crystal  symmetry  functional  result
Zr5RuRh2  Pbam, No. 55  r²SCAN  unscreened Drude plasma energy 3.20 eV; lowest of the three principal unscreened plasma energies 2.38 eV; lowest plasmon frequency 12.81 eV; Q_LSP (−ε′/ε″) at 633 nm 0.20; solar absorptance of an opaque sample 38 %; daylight transmittance of a 10 nm film 21 %
RbKSiS3  C2/m  r2SCAN+rVV10  electron effective mass m* 0.91 mₑ